dicalcium plumbide (Ca$_2$Pb) in #225, temperature: 300, doping: 20
functional: scattering in proportion to the density of states in r²SCAN with spin-orbit coupling
S (n-type, 10²⁰ cm⁻³, 300 K, τ ∝ 1/DOS): -70 uV/K
p-type Seebeck coefficient S (10²⁰ cm⁻³, 300 K, DOS-proportional scattering): 157 uV/K